First-principles data

| formula | symmetry | theory | remark | net magnetic moment μ [μ_B/atom] |
|---|---|---|---|---|
| KCoMn₂S₄ | #13 | r²SCAN | the magnetic order is undecided | 0.8 |
| Cr₃ReB₄ | #44 | GGA-PBE | - | 0.0 |
| Li3AlSb2 | I-42d | GGA-PBE | - | 0.0 |
| Cs₃RhTl₄ | #123 | r²SCAN | - | 0.0 |
| Bi4SnTe7 | P-3m1 | optB86b-vdW | - | 0.0 |
| LaB₉ | #164 | r²SCAN | - | 0.0 |
| Cu₃Mg₂GaO₈ | #166 | r²SCAN | - | 0.0 |
| BaMn₂GeTe | #107 | r²SCAN+rVV10 | - | 0.0 |
| LiMnNiGe | F-43m | r²SCAN | - | 1.0 |
| thallium tetrafluoroaluminate (TlAlF₄) | #63 | r²SCAN | - | 0.0 |
| YPS | #62 | r²SCAN+rVV10 | - | 0.0 |
| SrGa₃Te₄ | #187 | r²SCAN+rVV10 | - | 0.0 |